DFT results

When a neutral fluorine monovacancy in FeRbCs2F6 in Fm-3m (30-atom cell, chemical potentials of the pure elements) is calculated with GGA-PBEsol, the energy of formation is 4.10 eV.
We ran r²SCAN+SOC on Au6PdMg2 (010) in C2/m (thickness t = 3.9 Å) and found that its density of electronic states g(E) within roughly 0.2 eV on either side of the Fermi level is 0.369 states/eV per atom.